Calculations on a neutral La-on-Y antisite in LaYAl2O6 (R32) (40-atom cell) with PBE yield a mean radial shift ⟨Δr⟩ of the defect's first neighbours (negative if inward) of 0.112 angstrom and a maximum host-atom displacement of 0.112 angstrom.
Calculations on a neutral aluminum antisite on the gallium site in cubic GaAlNb6 (Pm-3) (32-atom simulation cell) with r2SCAN yield a mean radial shift ⟨Δr⟩ of the defect's first neighbours (negative if inward) of 0.002 angstrom and a maximum host-atom displacement of 0.003 angstrom.
Calculations on a neutral missing magnesium atom in tetragonal WMgSr2O6 (40-atom simulation cell) with LDA yield a mean radial shift ⟨Δr⟩ of the defect's first neighbours (negative if inward) of 0.053 angstrom and a maximum host-atom displacement of 0.125 angstrom.
Calculations on a neutral Cd vacancy in CdZnSeTe (P3m1) (36-atom cell) with PBE yield a mean radial shift ⟨Δr⟩ of the defect's first neighbours (negative if inward) of -0.189 angstrom and a maximum host-atom displacement of 0.212 angstrom.